| Compound | System | Method | Reacting Co-N bond length in reactant 1 [angstrom] | BO_Mayer(Co–N) of the reacting bond in reactant 1 | Co Hirshfeld charge (first reactant) [e] | Length of the boron–hydrogen bond that reacts in the second reactant [angstrom] | Mayer bond order in reactant 2 of the B–H bond involved in the reaction | q(B) (Hirshfeld, second reactant) [e] |
|---|---|---|---|---|---|---|---|---|
| the gas-phase ligand exchange Co(Me-amd)2 + BH3 → CoH(Me-amd) + BH2N(C(CH3)(NCH3))(CH3) | Me-amd: N,N'-dimethylacetamidinate | ωB97X-D3(BJ) | 2.03 | 1.08 | 0.37 | 1.20 | 0.98 | 0.18 |